DFT results

CsK7Si8 (space group Pa-3, No. 205) | r2SCAN+rVV10 | magnetization M 0.00 Bohr magnetons per atom
Mn3O2(TeO3)2 (space group C2/m, No. 12) | r2SCAN+U+rVV10 (remark: the magnetic order is undecided) | magnetization M 0.38 Bohr magnetons per atom
Cd2ZnSe3 (space group Imm2, No. 44) | r2SCAN+rVV10 | magnetization M 0.00 Bohr magnetons per atom
Be4TeO7 (space group P63mc, No. 186) | r²SCAN | magnetization M 0.00 Bohr magnetons per atom
Sr4AgTe5 (space group I4/m) | r²SCAN | magnetization M 0.00 Bohr magnetons per atom
LiMnScWO6 (space group R3, No. 146) | HSE06 | magnetization M 0.00 Bohr magnetons per atom
LiYF4 (YLF) (space group I41/a, No. 88) | r2SCAN+rVV10 | magnetization M 0.00 Bohr magnetons per atom
In3P6N13 (space group R3m) | r²SCAN | magnetization M 0.00 Bohr magnetons per atom
Ta3Cr3N (space group Fd-3m, No. 227) | r²SCAN | magnetization M 0.11 Bohr magnetons per atom
Sc6NbTe7Br7 (space group C2) | r2SCAN+D4 (remark: the magnetic order is undecided) | magnetization M 0.10 Bohr magnetons per atom
TiTa35InSi17C18 (space group P3m1, No. 156) | r²SCAN | magnetization M 0.00 Bohr magnetons per atom
Ag11V4O16 (space group P-1, No. 2) | r²SCAN | magnetization M 0.00 Bohr magnetons per atom
Co4Ni16OsPt19 (space group I-4, No. 82) | r²SCAN | magnetization M 0.79 Bohr magnetons per atom
MgZnSnIrSbO8 (space group P21, No. 4) | r²SCAN | magnetization M 0.00 Bohr magnetons per atom
Sb2(SeO6)(SO4)2 (space group R-3, No. 148) | r2SCAN+rVV10 | magnetization M 0.00 Bohr magnetons per atom
LiAlTe2 (lithium aluminum telluride) (space group Pna21, No. 33) | r2SCAN+rVV10 | magnetization M 0.00 Bohr magnetons per atom
Zn2Be3O5 (space group Cmc21, No. 36) | r2SCAN+rVV10 | magnetization M 0.00 Bohr magnetons per atom
ScInN2 (space group I41/amd, No. 141) | r²SCAN | magnetization M 0.00 Bohr magnetons per atom
ScGe2VSe6 (space group F222, No. 22) | r2SCAN+rVV10 | magnetization M 0.00 Bohr magnetons per atom
Mn4Ni5Al3 (space group P3m1, No. 156) | r²SCAN | magnetization M 0.84 Bohr magnetons per atom
K3Pt4Sn4 (space group I-43m) | r²SCAN | magnetization M 0.00 Bohr magnetons per atom
Sr3GeSe4 (space group I-43m, No. 217) | r2SCAN+rVV10 | magnetization M 0.00 Bohr magnetons per atom
YZrNi2 (space group P21/m, No. 11) | r²SCAN | magnetization M 0.00 Bohr magnetons per atom
Cu2CdTiS4 (space group P-42m, No. 111) | r²SCAN | magnetization M 0.00 Bohr magnetons per atom
Rh3Al2Sn (space group P4/mmm, No. 123) | r²SCAN | magnetization M 0.00 Bohr magnetons per atom
AsTe2 (space group C2) | r2SCAN+D4 | magnetization M 0.00 Bohr magnetons per atom
Sr3CuAsTe2 (space group P63/mmc, No. 194) | r2SCAN+rVV10 | magnetization M 0.00 Bohr magnetons per atom
Na8Ta9N18 (space group P-31m, No. 162) | r²SCAN | magnetization M 0.00 Bohr magnetons per atom
ZnTa2O6 (zinc tantalate) (space group Pbcn, No. 60) | r2SCANh | magnetization M 0.00 Bohr magnetons per atom
β-zirconium molybdate | HSE06 | magnetization M 0.00 Bohr magnetons per atom
BiSbO3 (space group Pnma, No. 62) | r2SCAN+D4 | magnetization M 0.00 Bohr magnetons per atom
Fe12Sb2O21 (space group P2/c, No. 13) | r2SCAN+U | magnetization M 0.00 Bohr magnetons per atom